Calculated properties

CaMg2Sb2(0001)/SnO2(100) heterojunction
functional: r²SCAN+rVV10 with HSE06 band edges
valence-band offset (CaMg2Sb2 minus SnO2): 3.36 eV
conduction-band offset (CaMg2Sb2 minus SnO2): 1.69 eV

IrP3(110)/InP(110) heterojunction
functional: r²SCAN+rVV10 with HSE06 band edges
valence-band offset (IrP3 minus InP): 1.39 eV
conduction-band offset (IrP3 minus InP): 0.706 eV

P213 OsSi(110) on P3221 SiO2(01-11)
functional: r²SCAN+rVV10 with HSE06 band edges
valence-band offset (OsSi minus SiO2): 4.40 eV
conduction-band offset (OsSi minus SiO2): -2.67 eV

SrTiO3(110)/GaAs(110) heterojunction
functional: r²SCAN+rVV10 with HSE06 band edges
valence-band offset (SrTiO3 minus GaAs): -3.25 eV
conduction-band offset (SrTiO3 minus GaAs): -1.22 eV
lab value: the interface of GaAs with SrTiO3: conduction band offset 0.6 eV (in size, film, MBE oxide, XPS); the interface of SrTiO3 with GaAs: valence band offset 2.5 eV (GaAs's edge is the higher)